First-principles data

* AlInTe3 [Cm]: r2SCAN meta-GGA magnetic moment 0.00 μB/atom
* BaK2SbH [P4/mmm]: HSEsol calculated E_g (direct) 1.16 eV, calculated band gap in the presence of spin-orbit coupling 0.80 eV, mass density 3.71 g/cm3, formation energy ΔE_cp relative to the most competing phases 20 meV atom⁻¹
* ReBe4N5 [Cc], compare: mixture: RPBE V_0 (RPBE) 8.92 Å3/atom, formation energy computed using the RPBE functional -0.504 eV per atom
* NpGd2CeO6 [Pm]: r2SCAN meta-GGA formation energy from the elements -3.59 eV per atom
* PbO2 (plumbic oxide) [P4_2/nmc]: optB86b-vdW formation energy from the elements -0.90 eV per atom [experimental value: PbO2 (plattnerite, P42/mnm): formation enthalpy = -277.4 kJ/mol (298.15 K)]
* T′-lanthanum copper oxide: HSE06 hybrid DFT calculated E_g (direct) 2.63 eV, mass density 6.72 g/cm3, formation energy ΔE_cp relative to the most competing phases -4 meV atom⁻¹ [experimental value: La2CuO4 (Cmce): density = 7.03 g/cm³ (single crystal, annealed in N2)]
* ReW3ScB5 [Cmcm]: r2SCAN meta-GGA volume per atom 10.5 Å3/atom
* Fe6NbGe6 [P6/mmm]: r2SCAN meta-GGA mass density 8.11 g/cm3, formation energy ΔE_cp relative to the most competing phases 9 meV atom⁻¹, energy of cohesion 4.55 eV per atom, electronic DOS g(E_F) 0.49 per eV per atom
* Al2MgCS2 [P-3m1]: DFT (PBE) volume per atom 15.9 Å3/atom
* ZnNi2Se [I4/mmm]: r2SCAN meta-GGA magnetic moment 0.00 μB/atom
* Lu2MgHfO6 [P21/c]: r²SCANh formation energy from the elements -3.65 eV per atom
* CdNiCs2H6 [Fm-3m]: r²SCAN+rVV10 shear modulus μ 11 GPa, E 27 GPa
* GaAu4Cs3 [Pmmn]: r2SCAN meta-GGA volume per atom 37.8 Å3/atom
* RbCuCl3 (rubidium copper trichloride) [Pbcn]: a test of r²SCAN's magnetic order (no splitting calculated) mean AM spin splitting at the HSE06 level 0.000 eV
* ZnMnCaSb2 [P-3m1]: r2SCAN meta-GGA formation energy from the elements -0.60 eV per atom
* PaNiP [P-6m2]: r2SCAN meta-GGA calculated bandgap 0.00 eV